Calculated properties

Crystal	Functional	Nearest surface Mo distance from adsorbate N [Å]	C–N bond distance in the adsorbate [Å]
HN(CH3)2(ads) on Mo(110)	rev-vdW-DF2	2.33	1.48